Calculated properties

## monoclinic Sr2In2O5 in C2/m, No. 12, (100) slab, 4.8 Å thick layer
mBEEF results
electron affinity: 2.60 eV

## orthorhombic Cd4ZnSe2Te3 in Imm2, No. 44, neutral V_Cd (site 3 of 4), 30-atom supercell, referenced to the pure elements
DFT-PBEsol results
formation energy: 2.40 eV

## tetragonal TaCo4Al5 in P4/mmm, No. 123, (110) slab, 8.0 Å thick layer
DFT-HSE06 results
computed band gap: 0.00 eV

## monoclinic HfZrVS6 in Cm, No. 8, sheet, 1-layer slab
HSEsol results
electron affinity: 5.78 eV

## CsKSnF6 in P3m1
DFT-PBEsol results
mean electron effective mass: 0.67 m_e

## orthorhombic Sc2S2Se in Immm, No. 71, (100) slab, 7.4 Å thick layer
HSE12s results
electron affinity: 3.55 eV

## alpha2-Ti3Al, Nb_Al, 1 out of 6
DFT-HSE06 results
remark: doubtful: it includes the strain energy of another functional's geometry
substitution energy: 1.92 eV

## monoclinic Sc6Sb5Se in C2/m, No. 12, neutral O_i, 36-atom supercell, referenced to the pure elements
BLYP results
remark: doubtful: it includes the strain energy of another functional's geometry
formation energy: -2.57 eV

## Au2AgIn2 in Pmmn, neutral Au vacancy (next to 2 Ag and 6 In), 30-atom cell
BEEF-vdW results
density of states within about 0.4 eV of the Fermi level: 0.347 states/eV per atom

## Ti3In in Cmcm
DFT-PBEsol results
volume: 17.4 Å³/atom

## monoclinic Na5InS4 in P21/m, No. 11, neutral V_Na (site 3 of 4), 40-atom supercell, referenced to the pure elements
AM05 results
remark: doubtful: it includes the strain energy of another functional's geometry
formation energy: 2.75 eV

## monoclinic ZrTi5C6 in C2/m, No. 12, P_C (site 1 of 2), 1 out of 18
DFT-HSE06 results
substitution energy: 0.66 eV

## tetragonal Rh2CoAl4 in P4/mmm, No. 123, neutral Co_Rh (site 2 of 2), 28-atom supercell, referenced to the pure elements
MS2 results
remark: doubtful: it includes the strain energy of another functional's geometry
formation energy: 1.05 eV

## InAlBP3 in P3m1, (11-20) surface, 3.7 Å film
DFT-r2SCAN results
ionization energy: 5.75 eV

## monoclinic K4AuCuP2 in C2/m, No. 12
SCAN results
remark: doubtful: it includes the strain energy of another functional's geometry
formation energy: -0.55 eV/atom

## Ni2AgSn, (100) film, thickness ≈ 9 Å, indexed as {0001} in the underlying hexagonal cell, Sb substituted for the outermost Sn
HSE12 results
density of states within about 0.2 eV of the Fermi level: 0.357 states/eV per atom

## tetragonal Sc5As4S in I4/m, No. 87, (110) slab, 12.0 Å thick layer
HISS results
density of states within about 0.2 eV of the Fermi level: 0.176 states/eV per atom

## tetragonal MgCu2SnTe4 in P-42m, No. 111, I_Te, 1 out of 16
r2SCAN+SOC results
remark: doubtful: the average over energy may be far from the value at the Fermi level itself, and can even change the other way
density of states within about 0.4 eV of the Fermi level: 0.155 states/eV per atom

## trigonal Mg3ScZn8 in P3m1, No. 156
DFT-PBEsol results
density of states within about 0.4 eV of the Fermi level: 0.357 states/eV per atom

## Rh3S8 in R-3
MS-B86bl results
density of states within about 0.4 eV of the Fermi level: 0.337 states/eV per atom

## tetragonal TiPtAu in P4/nmm, No. 129
DFT-r2SCAN results
lattice constant a: 3.372 Å
lattice constant c: 8.538 Å
density: 15.05 g/cm³
mean distance to the nearest neighbour: 2.695 Å
shortest distance between two atoms: 2.673 Å

## Nb2CoSi2 in C2/m, (010) surface, 7.3 Å film
HSE12s results
remark: doubtful: it includes the strain energy of another functional's geometry
surface energy: 3.06 J/m2

## orthorhombic Rb2MgClBr3 in Immm, No. 71, (100) slab, 5.0 Å thick layer
DFT-HSE06 results
electron affinity: 1.70 eV

## tetragonal MgLaZn2In in I-4m2, No. 119, Pb_In, 1 out of 5
DFT-PBEsol results
substitution energy: 0.07 eV

## VPd3 in P63/mmc
SevenNet-l3i5 (machine-learned potential) results
formation energy: -0.25 eV/atom

## tetragonal TiSiC2 in P-4m2, No. 115, B_C, 1 out of 16
DSH results
computed widest gap near the Fermi level: 1.460 eV
computed gap between filled and empty levels: 1.460 eV
net spin moment of the cell: 1 μB
largest spin moment on one atom: 0.313 μB

## trigonal Al2Se3 in P3m1, No. 156, sheet, 1-layer slab
HSE06+D3(BJ) results
remark: doubtful
electron affinity: 4.94 eV

## rhombohedral Pt2NiAl3 in R3m, No. 160
HLE17 results
density of states within about 0.4 eV of the Fermi level: 0.449 states/eV per atom

## monoclinic BaAs3 in P21/c, No. 14, (010) slab, 7.8 Å thick layer
HSEsol results
remark: doubtful: the gap is so narrow that the bands may be crossed or inverted
computed band gap: 0.12 eV

## Hf2ZrNbS8 in Pm, neutral S vacancy (site 5 of 8), 24-atom cell
HSE06+D3(BJ) results
density of states within about 0.4 eV of the Fermi level: 0.334 states/eV per atom

## tetragonal Ta4Ru5Zn in P4/mmm, No. 123, neutral V_Zn, 40-atom supercell, referenced to the pure elements
DFT-PBEsol results
formation energy: 1.98 eV

## CuSn2, (001) film, thickness of about 12 Å, with substitution of the outermost Sn by Al
DFT-HSE06 results
remark: doubtful
density of states within about 0.2 eV of the Fermi level: 0.417 states/eV per atom